At the HSE06 level, AsBi2O8Sb (P-1) shows a net moment of 0.00 μB/atom.
At the r²SCANh level, As2Ga13In14P27 (R3) shows a net moment of 0.00 μB/atom.
According to vdW-DF-cx, strontium fluoroiodide (R-3m) has a net moment of 0.00 μB/atom.
According to r2SCAN, MgRuSi (P4/nmm) has a net moment of 0.00 μB/atom.
According to r2SCAN, AgRu15Ti16 (Fm-3m) has a net moment of 0.00 μB/atom.
According to r2SCAN, As2MgO5 (P-1) has a net moment of 0.00 μB/atom.
At the r²SCAN+rVV10 level, CsF4Pr (Pnma) (remark: 4f moments left out) shows a net moment of 0.00 μB/atom.
At the r²SCAN+rVV10 level, As2SnSr (R-3m) shows a net moment of 0.00 μB/atom.